LAK on r2SCAN geometries gives an In atom (bonded to 5 O at 2.02 to 2.31 Å) in InGaZnO4 (amorphous, quench rate = 270 K/ps) (defect-free quenched configuration #7) (remark: such values missed their lab check, which had only other elements; a learned potential made the glass) a nuclear quadrupole interaction constant C_Q(¹¹⁵In) of -273 MHz.